Calculated properties

Within HSE06 on r2SCAN geometries, a Zn atom (bonded to 4 O; 3.31 Å from the defect) at an O vacancy (charge +2; the missing O was bonded to 1 In and 2 Zn; nearest metals Zn at 1.9 Å, Zn at 2.3 Å, In at 2.4 Å, Zn at 3.3 Å and In at 3.3 Å) in a-InGaZnO4 (cooling rate 270 K/ps) (remark: such values missed their lab check; a learned potential made the glass) is found to have an electric quadrupole interaction constant C_Q(⁶⁷Zn) of 12.9 MHz.